Within G0W0@ωB97X-D3(BJ)//ωB97X-D3(BJ), gaseous TeF2 (name: tellurium difluoride) is found to have an electron binding energy of occupied level 1, numbered downward from the highest with degenerate levels taken together of 9.1 eV.